| crystal | space group | system | theory | remark | result |
|---|---|---|---|---|---|
| h-BN | P6₃/mmc | -1% (0001) biaxial strain | rVV10 | doubtful | directional harmonic mean hole mass ⟨1/mh*⟩⁻¹ 0.949 m0 |
| orthorhombic ordered Sn₀.₂₅Si₀.₇₅C | Pmm2 | - | r2SCAN+D3(BJ) | - | directional harmonic mean hole mass ⟨1/mh*⟩⁻¹ 0.605 m0 |
| monoclinic VTi₂HfO₈ | Pm | - | DFT (r2SCAN) | doubtful | directional harmonic mean hole mass ⟨1/mh*⟩⁻¹ 3.213 m0 |
| orthorhombic Al₂B₃N₄P | Imm2 | - | revTPSS | doubtful | directional harmonic mean hole mass ⟨1/mh*⟩⁻¹ 0.401 m0 |
| rhombohedral ordered Mg₀.₅Zn₀.₅O | R3̄m | +2% (0001) biaxial strain | revPBE+D3(BJ) | - | directional harmonic mean hole mass ⟨1/mh*⟩⁻¹ 1.212 m0; energy difference ΔE with respect to the unstrained lattice 7.339 meV/atom |
| orthorhombic ordered W₀.₇₅Mo₀.₂₅Se₂ | Pmm2 | +1.6% axial strain in the [100] direction | SCAN | - | directional harmonic mean hole mass ⟨1/mh*⟩⁻¹ 0.872 m0 |
| GeSn3S5Se3 | Pm | +1.6% biaxial strain in the (001) plane | PBE+D3(BJ) | - | directional harmonic mean hole mass ⟨1/mh*⟩⁻¹ 0.576 m0; energy difference ΔE with respect to the unstrained lattice 4.699 meV/atom; ⟨σ∥⟩ (tension positive) 2.054 GPa |
| orthorhombic SrH₂ | Pnma | at the lattice parameters of BaH₂ | optB88-vdW | - | directional harmonic mean hole mass ⟨1/mh*⟩⁻¹ 2.063 m0 |
| monoclinic Al₃La₃N₂O₆ | Cm | +1.5% axial strain in the [010] direction | DFT-PBEsol | - | directional harmonic mean hole mass ⟨1/mh*⟩⁻¹ 3.648 m0; energy difference ΔE with respect to the unstrained lattice 1.623 meV/atom; axial stress under uniaxial loading (tensile positive) 2.421 GPa |
| NaKO | F-43m | - | DFT-PBEsol | doubtful | directional harmonic mean hole mass ⟨1/mh*⟩⁻¹ 3.971 m0 |
| Ga5AlP6 | P3m1 | - | DFT-PBE | - | directional harmonic mean hole mass ⟨1/mh*⟩⁻¹ 0.267 m0 |
| tetragonal ordered Zr₀.₅Ti₀.₅O₂ | I4̄m2 | -1% (001) biaxial strain | PBEsol+D3(BJ)-ATM | - | directional harmonic mean hole mass ⟨1/mh*⟩⁻¹ 2.842 m0; energy difference ΔE with respect to the unstrained lattice 2.116 meV/atom; ⟨σ∥⟩ (tension positive) -2.681 GPa |